Simulation summary

## trigonal MgS2Se2Zn3 (space group P3m1), neutral zinc self-interstitial, vs. pure elements, 64 atoms/cell
SOGGA results
remark: doubtful: it includes the strain energy of another functional's geometry
defect formation energy: 2.34 eV

## cubic MgScRhPd intermetallic (space group F-43m)
PBEsol results
volume per atom: 15.8 Å³/atom

## Ta4Nb (space group I4/m), neutral Ta vacancy, 25-atom cell, Nb-rich
HSE06 results
remark: doubtful: it includes the strain energy of another functional's geometry
defect formation energy: 3.28 eV

## Mo2BC (space group Cmcm), (001) surface, 9.1 Å film
BEEF-vdW results
E_vac − E_F: 4.65 eV

## trigonal Ta2W3Mo4 intermetallic (space group P-3m1), (11-20) surface plane, film thickness 6.7 Å
r2SCAN+SOC results
remark: doubtful: it includes the strain energy of another functional's geometry
surface formation energy: 3.32 J m⁻²

## tetragonal AsCuGa2Te2 (100) surface (space group I-4m2), film thickness 8.3 Å
HSE12s results
electron affinity (EA): 3.88 eV

## Hf3TaSiC (space group Aem2)
optB86b-vdW results
DOS near E_F (about ±0.4 eV): 0.429 states/eV per atom

## trigonal CsHgTlCl6 (cesium mercury thallium chloride) (space group P312), (11-20) surface plane, film thickness 13.7 Å
N12-SX results
calculated E_g (direct): 3.597 eV

## FrTl2F7 (space group Cmmm), neutral H interstitial, 30-atom cell
ωB97X results
remark: doubtful: differences from other cells or methods may come from unequal k-meshes, smearings or other settings
maximum local spin moment: 0.371 Bohr magnetons

## Sr2Au4ZnSi3 (space group C222), Al substituting for Si (5-fold site), 1 in 9
r2SCAN results
cell length a: 6.266 Å
b-axis lattice constant: 6.287 Å
unit-cell parameter c: 10.27 Å
avg. dopant–NN distance (5 neighbors): 2.601 Å
lattice volume change on a per-atom basis: 0.620 %

## cubic CrFe4Ir intermetallic (space group F-43m), platinum-on-iridium substitution, substituted fraction x = 1/4
AM05 results
remark: doubtful
DOS near E_F (about ±0.4 eV): 0.933 states/eV per atom
spin polarization near E_F: -11.35 %
total spin moment m_s of the cell: 26.12 Bohr magnetons
maximum local spin moment: 2.778 Bohr magnetons

## rhombohedral PS3Zn (space group R-3), two-dimensional crystal, 2-layer
rev-vdW-DF2 results
VBM depth below vacuum: 6.22 eV

## two-layer pseudowollastonite (monocalcium silicate), antimony-on-silicon substitution (site 1 of 2), substituted fraction x = 1/6
r2SCAN results
total spin moment m_s of the cell: 1 Bohr magnetons
maximum local spin moment: 0.277 Bohr magnetons

## triclinic VNi4Ga intermetallic (space group P-1)
PBEsol results
remark: doubtful: it relaxed to a cell whose proportions differ from the given one's by over 8%
Debye temperature from elastic constants: 450.5 K

## Ni2CuAl2 (space group R3m)
LDA results
DOS near E_F (about ±0.4 eV): 0.559 states/eV per atom

## monoclinic V4Cr3Mo2 intermetallic (space group Cm)
r2SCAN results
remark: doubtful: the reference from which the result counts may be unsound
ΔH_f: 0.01 eV per atom

## hexagonal Mg2RhSi (magnesium rhodium silicide) (space group P6_3/mmc), neutral missing silicon atom, vs. pure elements, 32 atoms/cell
r2SCAN+D3(BJ)-ATM results
defect formation energy: 2.84 eV

## monoclinic S (elemental sulfur) (space group C2/c)
SevenNet-0+D3(BJ) (machine-learned potential) results
arithmetic mean of the Voigt and Reuss shear moduli: 3.52 GPa
Hill-averaged Young's modulus: 9.57 GPa
ν (Hill average): 0.361
experiment: S (Fddd): Young's modulus = 19.4 GPa; S (amorphous, glassy): shear modulus = 2.1 GPa (273 K), Poisson's ratio = 0.379 (273 K)

## tetragonal TiNb7 intermetallic (space group I4/mmm), (100) surface plane, film thickness 9.2 Å
HSE06 results
DOS near E_F (about ±0.2 eV): 1.101 states/eV per atom

## rhombohedral O8Pd3Sb (space group R-3m), neutral oxygen self-interstitial, vs. pure elements, 24 atoms/cell
MACE-MPA-0 (machine-learned potential) results
defect formation energy: 1.27 eV

## monoclinic GaIn7Se4Te4 (space group Pm), sulfur-on-selenium substitution (site 2 of 4), doped with 25% sulfur
HSE03 results
calculated widest gap in the density of states around E_F: 0.645 eV
calculated HOMO-LUMO energy gap ΔE_HL: 0.645 eV

## tetragonal AlAs4In4P (100) surface (space group I-4m2), film thickness 4.2 Å
HSE06 results
calculated energy gap: 2.25 eV

## trigonal YSc3In2N6 (yttrium scandium indium nitride) (space group P-3m1), neutral missing nitrogen atom (next to 3 In and 3 Y), calculated in a cell of 36 atoms
HSE06 results
remark: doubtful
total spin moment m_s of the cell: 0.500 Bohr magnetons
maximum local spin moment: 0.058 Bohr magnetons

## triclinic Br5CdIInRb (space group P1)
PBEsol results
static ε_r: 7.3